* PbTl2Se2O8 in R-3m, #166: r2SCAN (remark: without LO-TO splitting) highest Γ-point phonon frequency 871 cm-1
* BaMgF2 in R-3m, #166: PET-MAD-S 1.6 (machine-learned potential) (remark: without LO-TO splitting) highest Γ-point phonon frequency 409 cm-1
* Mg2ZnPb3Se3Te3 in P31m, #157: PBEsol CBM effective mass 0.16 m_e
* Nb5Mo in P4/mmm, #123: PBEsol (ρλ)_ab 4.834 10⁻¹⁶ Ω m², ρ × λ parallel to the c axis 6.252 10⁻¹⁶ Ω m², Hill-averaged Poisson ratio 0.396, longitudinal wave velocity of the polycrystalline aggregate 5.294 km/s, isotropic aggregate V_S 2.198 km/s, Θ_D (elastic) 287.5 K
* GdSH in P63/mmc: WC CBM effective mass 0.82 m_e
* chalcopyrite CdGeAs2: LDA V/N 24 Å³/atom
* Sr2HfO4 in Pbam, +3% biaxial strain in the (001) plane: vdW-DF-cx calculated direct gap E_g,dir 3.488 eV
* B2BrI5 in Pm, #6, external pressure of 2 GPa: optB88-vdW (remark: without LO-TO splitting) highest Γ-point phonon frequency 724 cm-1
* W3Mo3Pt2 in P-4m2, #115: EAM (force field) Voigt–Reuss–Hill shear modulus 34.62 GPa, Young's modulus E in the Hill approximation 96.74 GPa, elastic stiffness coefficient c11 180.9 GPa, elastic stiffness coefficient c12 145.4 GPa, elastic stiffness coefficient c13 145.8 GPa, elastic stiffness coefficient c33 177.1 GPa
* Ti2GaN in R-3m, #166: r2SCAN electrical resistivity at 300 K 24 uOhm cm
* Mn5Ga in Cmmm, #65: PBEsol (remark: without LO-TO splitting) highest Γ-point phonon frequency 320 cm-1
* MgLiCuSnS4 in I-4, #82, (001) plane strained biaxially by +3%, remaining dimensions unchanged: r2SCAN (remark: without LO-TO splitting) highest Γ-point phonon frequency 328 cm-1
* CdMg2OTe2 in C222, #21: PBEsol (remark: without LO-TO splitting) highest Γ-point phonon frequency 326 cm-1
* Hf4TaNbC6 in C2/m, #12: r²SCAN+rVV10+SOC V/N 12 Å³/atom
* BaMn2PbGe in Cmcm, #63: PBEsol (remark: not the ground state) V/N 24 Å³/atom
* Fe7Al2 in P-3m1, #164, ε_biax = +1.2% in the (0001) plane: r2SCAN near-Fermi-level density of states (DOS, window half-width ≈ 0.2 eV) 0.494 states/eV per atom, spin polarisation in the vicinity of the Fermi level -39.86 %, largest local spin magnetic moment μ_spin 2.696 Bohr magnetons, E(ε) − E(0) 3.981 meV atom⁻¹, average in-plane stress (tensile positive) 4.364 GPa
* MgSr2Zn in Fm-3m, #225: MACE-MPA-0 (machine-learned potential) V/N 33 Å³/atom
* SrPdH4 in Immm, #71: r²SCAN+rVV10 V/N 12 Å³/atom
* Sc3VRu4 in P4/mmm: SevenNet-0 (machine-learned potential) Voigt–Reuss–Hill shear modulus 43.77 GPa, Young's modulus E in the Hill approximation 121.7 GPa, elastic stiffness coefficient c11 244.8 GPa, elastic stiffness coefficient c12 133.3 GPa, elastic stiffness coefficient c13 163.5 GPa, elastic stiffness coefficient c33 267.1 GPa
* Zn5SSe3Te in R3m, #160, lattice parameters set to Sn5SSe3Te values: r2SCAN near-Fermi-level density of states (DOS, window half-width ≈ 0.2 eV) 0.500 states/eV per atom
* AuAsO2 in P21/m, #11, (001) plane strained biaxially by +1.6%, remaining dimensions unchanged: HSE06 calculated band gap 2.3 eV
* Zr7Cr in Cmmm: SevenNet-0 (machine-learned potential) formation energy 0.1 eV atom⁻¹
* SrAgSi3 in I4mm: HSE06 (remark: without LO-TO splitting) highest Γ-point phonon frequency 358 cm-1
* Pt3GeSi2 in C222, #21: HSE06 (remark: doubtful; without LO-TO splitting) highest Γ-point phonon frequency 373 cm-1